Simulation summary

crystal; system; theory; remark; zinc-67 quadrupolar coupling C_Q [MHz]; quadrupolar asymmetry parameter η_Q
reduced-density amorphous InGaZnO4 (ρ = 4.75 g cm⁻³); Zn atom (bonded to 4 O at 1.89 to 2.48 Å), defect-free, melt-quenched sample 6; DFT (r2SCAN); "such values missed their lab check; a learned potential made the glass"; 41.9; 0.34